First-principles data

Task: estimate the HSE06, on the structure from r2SCAN, of the electrons alone result for delta-tripotassium hexafluoroaluminate.
Answer: refractive index from the HSE06 hybrid functional 1.368 and birefringence at the HSE06 level 0.000
Measurements on K3AlF6 (I41/a) find a refractive index of 1.377 (at 589 nm).

Q: What does HSE06, on the structure from r2SCAN+rVV10, of the electrons alone, at long wavelengths give for lithium silicofluoride (space group P321, trigonal)?
A: The refractive index from the HSE06 hybrid functional is 1.385 and the birefringence at the HSE06 level is 0.007.